## α-Al2O3 (R-3c, No. 167), defect pair of oxygen-site chlorine and aluminum-site zirconium, charge 0, spin 1, about C1 symmetry, nucleus: Al with 6 O at 1.82 to 2.00 Å, 3.72 Å from the atom with the most spin
r2SCAN on HSE06 geometries results
remark: the ground state is unsure; the isotropic part lacks core polarization
isotropic ²⁷Al hyperfine coupling a: 11.7 MHz
axial ²⁷Al hyperfine coupling b (A∥ = a + 2b): 0.59 MHz

## wurtzite AlN (P63mc), Sc on Al's site next to Y on Al's site, charge -1, spin 1/2, about C1 symmetry, nucleus: Al with 4 N at 1.85 to 1.90 Å, 3.16 Å from the atom with the most spin
HSE results
remark: the isotropic part lacks core polarization
isotropic ²⁷Al hyperfine coupling a: 24.8 MHz
axial ²⁷Al hyperfine coupling b (A∥ = a + 2b): 0.93 MHz